formula, symmetry, system, theory, result
CoGaSn, F-43m, "Al substituting for Ga, 1 in 8", revTPSS, electronic DOS in a window of about ±0.4 eV centered on the Fermi energy 0.692 states/eV per atom
TiMgN2 (11-20) surface, No. 166, 10.5 Å slab, HSE06, calculated band gap 1.63 eV
Ge3Se4, C2/m, "(110) surface, 14.3 Å film", PBEsol+D3, electronic DOS in a window of about ±0.2 eV centered on the Fermi energy 0.257 states/eV per atom
Hf2VSnS8, P2/m, "neutral S vacancy (next to 1 Hf and 2 V), 36-atom cell", HSE06+D3(BJ), calculated widest DOS gap near the Fermi level EF 1.009 eV; calculated energy separation between the highest filled and lowest empty states 1.009 eV; total spin moment per cell 5 Bohr magnetons; maximum site-projected spin moment 1.996 Bohr magnetons